Simulation summary

- melt-quenched amorphous InGaZnO₄ (quench rate 3 K/ps), In atom (bonded to 5 O; 2.61 Å from the defect) at interstitial H (charge +1; as a hydroxyl; nearest metals Zn at 2.5 Å, In at 2.6 Å, Ga at 2.9 Å, Zn at 2.9 Å and Zn at 3.1 Å): r²SCAN (remark: such values missed their lab check, which had only other elements; a learned potential made the glass; includes a lasting rearrangement of the glass) ¹¹⁵In quadrupolar coupling constant C_Q -242 MHz, quadrupolar asymmetry parameter ηQ 0.48